{"formula": "MgSe3TeZn3(11-20) surface", "sg": "P3m1, no. 156", "case": "film 10.3 angstroms in thickness", "xc": "HSE06", "ionization energy [eV]": 5.93}
{"formula": "AgTe2Tl3(100) surface", "sg": "P2_1/c, no. 14", "case": "film 9.9 angstroms in thickness", "xc": "sX-LDA", "ionization energy [eV]": 4.70}
{"formula": "HgKS(001) surface", "sg": "C2/m, no. 12", "case": "film 14.2 angstroms in thickness", "xc": "PBE0@PBE", "ionization energy [eV]": 3.85}
{"formula": "CdPSb(100) surface", "sg": "C2, no. 5", "case": "film 8.8 angstroms in thickness", "xc": "r2SCAN", "ionization energy [eV]": 4.90}
{"formula": "Pb2SeTe", "sg": "C2/m", "case": "(010) surface, 4.4 Å film", "xc": "PBEsol", "ionization energy [eV]": 4.75}
{"formula": "MgSe2Zn(100) surface", "sg": "Pna2_1, no. 33", "case": "film 10.6 angstroms in thickness", "xc": "PBEsol", "ionization energy [eV]": 5.98}
{"formula": "WSTe", "sg": "Pm", "case": "sheet, 1 layer", "xc": "WC", "ionization energy [eV]": 5.02}
{"formula": "YScCSe", "sg": "R3m", "case": "(11-20) surface, 3.6 Å film", "xc": "HSE06", "ionization energy [eV]": 4.17}
{"formula": "SbSc(11-20) surface", "sg": "P6_3/mmc, no. 194", "case": "film 6.1 angstroms in thickness", "xc": "HSE06", "remark": "doubtful: this k-mesh is coarse for a metal", "ionization energy [eV]": 4.44}
{"formula": "BeS2Zn", "case": "(010) surface slab, ~12 Å slab cut parallel to {10-10} of the hexagonal parent structure, with Se occupying the outermost S sites", "xc": "HSE06", "ionization energy [eV]": 6.21}
{"formula": "B4 MgS(11-20) surface", "case": "film 18.1 angstroms in thickness", "xc": "HSEsol", "ionization energy [eV]": 7.20}
{"formula": "B2Ba2CdO6", "case": "(100) surface slab, thickness ~8 Å, Sr replacing the outermost Ba atoms", "xc": "r2SCAN", "ionization energy [eV]": 4.89}
{"formula": "RbSTl(110) surface", "sg": "C2/m, no. 12", "case": "film 12.6 angstroms in thickness", "xc": "LDA", "ionization energy [eV]": 3.67}
{"formula": "CaCu2GeSe4(100) surface", "sg": "I-42m, no. 121", "case": "film 15.2 angstroms in thickness", "xc": "r2SCAN", "ionization energy [eV]": 5.01}
{"formula": "BaVRuO6", "sg": "P312", "case": "(11-20) surface, 10.2 Å film", "xc": "PBEsol", "remark": "not the ground state", "ionization energy [eV]": 5.44}
{"formula": "GeS", "case": "neutral S vacancy in a sheet, 32-atom cell", "xc": "HISS", "remark": "doubtful", "ionization energy [eV]": 6.36}
{"formula": "CuLi5O4", "case": "(100) surface slab, film thickness ~10 Å, plane indexed on the ordered lattice, K replacing the outermost Li atoms", "xc": "rev-vdW-DF2", "ionization energy [eV]": 1.81}
{"formula": "F4LiMn(110) surface", "sg": "P2_1/c, no. 14", "case": "film 8.5 angstroms in thickness", "xc": "LDA+U", "ionization energy [eV]": 7.76}
{"formula": "TaOI2", "sg": "C2/m", "case": "sheet, 2 layers", "xc": "mTASK", "ionization energy [eV]": 5.15}
{"formula": "Br3KSr(100) surface", "sg": "Cmcm, no. 63", "case": "film 8.8 angstroms in thickness", "xc": "HSE06", "ionization energy [eV]": 6.96}
{"formula": "Hf4Se8Te2Zr", "case": "Zr_Hf⁰ (site 2 of 4) in a sheet, 30-site supercell", "xc": "MS1", "remark": "doubtful: the cell may not be fully relaxed", "ionization energy [eV]": 5.07}
{"formula": "C3Mg2(001) surface", "sg": "Pnnm, no. 58", "case": "film 7.4 angstroms in thickness", "xc": "LDA", "ionization energy [eV]": 4.03}
{"formula": "Cl6CsInV(11-20) surface", "sg": "P312, no. 149", "case": "film 13.0 angstroms in thickness", "xc": "r2SCAN+rVV10", "remark": "not the ground state", "ionization energy [eV]": 4.89}
{"formula": "Cs3BP2", "sg": "C2/c", "case": "(110) surface, 19.8 Å film", "xc": "PBEsol", "ionization energy [eV]": 2.54}